rhombohedral V$_{2}$Ti$_{2}$C$_{3}$ (R-3m, #166); r2SCAN, for the best-conducting or the mean polarisation (remark: above a zero of ε1 at 0.65 eV that is too damped to count); energy of the lowest plasmon for the best-conducting or the mean polarisation: 12.28 eV
Sc4CP2 (Pbam), wavelength: 633, thickness: 10; PBEsol, for the best-conducting or the mean polarisation (remark: above a zero of ε1 at 0.95 eV that is too damped to count); energy of the lowest plasmon for the best-conducting or the mean polarisation: 16.91 eV
Ta2Ni3Si (P63/mmc), wavelength: 633, thickness: 10; PBEsol, for the best-conducting or the mean polarisation (remark: above a zero of ε1 at 1.76 eV that is too damped to count); energy of the lowest plasmon for the best-conducting or the mean polarisation: 7.75 eV
orthorhombic AuGeTe (Pmn2$_{1}$, #31); r2SCAN, for the best-conducting or the mean polarisation; energy of the lowest plasmon for the best-conducting or the mean polarisation: 1.08 eV